formula, symmetry, case, functional, remark, result
zinc-blende SiGe, "F-43m, No. 216", +1% biaxial (001) strain at constant perpendicular cell length, Tersoff (force field), -, strain energy per atom 2.605 meV/atom; direction-averaged in-plane stress σip (positive for tension) 1.921 GPa
zinc-blende ZnS, -, -1% uniaxial deformation along [111], PET-MAD-S 1.6 (machine-learned potential), -, strain energy per atom 0.739 meV/atom; uniaxial tensile stress (negative in compression) -1.191 GPa
antiferrodistortive SrTiO3, -, +4.5% shear deformation between [110] and [001], rigid-ion Morse (force field), doubtful, strain energy per atom 9.634 meV/atom; shear stress 5.695 GPa
GaAlP2, R3m, +3.6% biaxial strain in the (0001) plane, r2SCAN+D4, -, strain energy per atom 31.76 meV/atom; direction-averaged in-plane stress σip (positive for tension) 6.608 GPa
W3MoO12, "Pmm2, No. 25", +1.5% biaxial (100) strain at constant perpendicular cell length, MACE-MPA-0 (machine-learned potential), -, strain energy per atom 6.217 meV/atom; direction-averaged in-plane stress σip (positive for tension) 4.375 GPa
PbTiO3, "R3m, No. 160", +2% uniaxial deformation along [0001], DFT-r2SCAN, -, strain energy per atom 2.455 meV/atom; uniaxial tensile stress (negative in compression) 3.536 GPa
HfZrSi2O8, "I-4m2, No. 119", biaxially strained by -1% in the (110) plane, MACE-MPA-0 (machine-learned potential), -, strain energy per atom 2.315 meV/atom; direction-averaged in-plane stress σip (positive for tension) -3.304 GPa
Ba2CoMoO6, Fm-3m, -1% biaxial strain in the (001) plane, SevenNet-l3i5 (machine-learned potential), -, strain energy per atom -0.584 meV/atom; direction-averaged in-plane stress σip (positive for tension) 0.123 GPa
SnSiGe2, "Cm, No. 8", biaxially strained by -2% in the (100) plane, DFT-PBEsol, -, strain energy per atom 9.048 meV/atom; direction-averaged in-plane stress σip (positive for tension) -2.655 GPa
4H-SiC, -, biaxially strained by +3% in the (0001) plane, Tersoff (force field), -, strain energy per atom 32.36 meV/atom; direction-averaged in-plane stress σip (positive for tension) 15.77 GPa
SiGe3, P3m1, -1.5% biaxial strain in the (0001) plane, DFT-r2SCAN, -, strain energy per atom 6.400 meV/atom; direction-averaged in-plane stress σip (positive for tension) -3.192 GPa
A15 V3Pt, -, +1% uniaxial deformation along [001], MEAM (force field), -, strain energy per atom 0.888 meV/atom; uniaxial tensile stress (negative in compression) 2.020 GPa
PbTa2O6, "Pnma, No. 62", +1.6% uniaxial deformation along [001], PET-OMAD-S (machine-learned potential), -, strain energy per atom 1.549 meV/atom; uniaxial tensile stress (negative in compression) 2.317 GPa
Sc3RuIr2P3, "Amm2, No. 38", biaxially strained by +1% in the (010) plane, PET-OMAD-S (machine-learned potential), -, strain energy per atom 3.050 meV/atom; direction-averaged in-plane stress σip (positive for tension) 3.268 GPa
Ba2LaCu3O7, Pmmm, "+2% biaxial strain in the (001) plane, other dimensions held", DFT-r2SCAN, doubtful, strain energy per atom 10.03 meV/atom
SiGe3N4O2, "P1, No. 1", -1.6% uniaxial deformation along [010], DFT-PBE, -, strain energy per atom 1.811 meV/atom; uniaxial tensile stress (negative in compression) -2.497 GPa
PtPd3Ni2Si3, "Amm2, No. 38", +1% uniaxial deformation along [001], PET-OMAD-S (machine-learned potential), -, strain energy per atom 0.491 meV/atom; uniaxial tensile stress (negative in compression) 1.256 GPa
ZrO2, Pca21, +1.2% uniaxial strain along [100], DFT (LDA), -, strain energy per atom 1.446 meV/atom; uniaxial tensile stress (negative in compression) 3.720 GPa
Ba2FeNbO6, "P4/mmm, No. 123", +1.5% biaxial (001) strain at constant perpendicular cell length, MACE-MPA-0 (machine-learned potential), -, strain energy per atom 6.474 meV/atom; direction-averaged in-plane stress σip (positive for tension) 4.765 GPa
RhTe2, "Pnnm, No. 58", -0.5% uniaxial deformation along [010], DFT-PBEsol, -, strain energy per atom 0.257 meV/atom; uniaxial tensile stress (negative in compression) -0.637 GPa
TlInSSe, "P4/mmm, No. 123", biaxially strained by +2.4% in the (100) plane, PET-MAD-S 1.6 (machine-learned potential), -, strain energy per atom 6.654 meV/atom; direction-averaged in-plane stress σip (positive for tension) 1.750 GPa
Ta2O5, "Cm, No. 8", +4.5% shear deformation between [100] and [010], DFT-r2SCAN, -, strain energy per atom 5.030 meV/atom; shear stress 2.751 GPa
rutile GeO2, "P4_2/mnm, No. 136", biaxially strained by +2% in the (001) plane, PET-OMat-S (machine-learned potential), -, strain energy per atom 6.692 meV/atom; direction-averaged in-plane stress σip (positive for tension) 5.157 GPa
SnPtS2Se2, -, "sheet, -1.2% biaxial strain in its plane", PET-MAD-S 1.6 (machine-learned potential), -, strain energy per atom 3.530 meV/atom; avg. in-plane σ2D (tension > 0) -1.206 N/m
BeLa3PS4, "P-43m, No. 215", biaxially strained by +1.2% in the (111) plane, PET-OMAD-S (machine-learned potential), -, strain energy per atom 2.031 meV/atom; direction-averaged in-plane stress σip (positive for tension) 1.102 GPa
NaNCO, "R3m, No. 160", +1.6% uniaxial deformation along [0001], DFT-PBE, -, strain energy per atom 0.578 meV/atom; uniaxial tensile stress (negative in compression) 1.169 GPa
Ta2W2Ge3Si5, Pm, +3.6% uniaxial strain along [001], PET-OMAD-S (machine-learned potential), -, strain energy per atom 19.04 meV/atom; uniaxial tensile stress (negative in compression) 11.15 GPa
antifluorite Be2C, -, +1.5% uniaxial deformation along [110], DFT-PBEsol, -, strain energy per atom 2.227 meV/atom; uniaxial tensile stress (negative in compression) 7.055 GPa
GeSSe, -, "sheet, -1% biaxial strain in its plane", PBE+D3(BJ), -, strain energy per atom 2.548 meV/atom; avg. in-plane σ2D (tension > 0) -0.981 N/m
CdSeO3, "Pnma, No. 62", biaxially strained by +2.4% in the (010) plane, PET-OMAD-S (machine-learned potential), -, strain energy per atom 5.527 meV/atom; direction-averaged in-plane stress σip (positive for tension) 2.712 GPa
Si3CSn2, P3m1, +4.5% biaxial strain in the (0001) plane, SCAN, -, strain energy per atom 45.47 meV/atom; direction-averaged in-plane stress σip (positive for tension) 7.100 GPa
Cd5HgS2Se4, P3m1, +1.6% biaxial strain in the (0001) plane, DFT-PBE, -, strain energy per atom 3.527 meV/atom; direction-averaged in-plane stress σip (positive for tension) 1.228 GPa